{"formula": "Mg2Pt3O8", "sg": "R-3m", "case": "(0001) surface, 4.8 Å film", "xc": "PBEsol", "conduction band minimum below the vacuum level [eV]": 2.78}